DFT results

[r2SCAN] (100)-oriented orthorhombic RuB₂ surface, 8.6-Å-thick slab: density of states within about 0.2 eV of the Fermi level = 0.272 states/eV per atom